Simulation summary

HSE06 run on TlBiSTe [R3m] finished: theoretical E_g^dir = 1.012 eV
PBEsol run on Fe5Ge [P-3m1], spin-paired calculation finished: electronic density of states near the Fermi level (within about 0.2 eV) = 2.061 states/eV per atom, ΔE relative to the FM-initialized calculation = 303.1 meV per Fe atom
rVV10 run on C4H2N10O7 [Pc], 3 GPa finished: reciprocal of the direction-averaged inverse hole effective mass = 2.829 m0
MS1 run on NiCo2Ga3 [P4/mmm] finished: formation energy per atom = -0.35 eV per atom
PBEsol run on PuIn2 [P6/mmm] (remark: not the ground state; doubtful) finished: lattice parameter c = 3.197 Å
r²SCAN+rVV10 run on Ti4CoGa3 [P4/mmm] finished: volume = 14.6 A^3/atom
TASK run on NaNbO3 [P4mm] (remark: doubtful) finished: electron effective mass = 0.46 m0
PBEsol run on MnFe3Co2Pt4 [Pmm2] (remark: doubtful) finished: formation energy per atom = -0.10 eV per atom